DFT results

Compound, System, Method, Remark, Relative energy with respect to the ferroelectric Pca2_1 film [meV per formula unit]
"lanthanum-doped HfO2 in the polar Pca2_1 phase, La on 6.25% of cation sites with compensating V_O on 1.56% of O sites", "epitaxial constraint: polar phase (111), biaxial strain +2%, orientation of lowest energy for this phase, 1 SQS, Hf30La2O63", DFT-r2SCAN, not checked against measurements, 0.0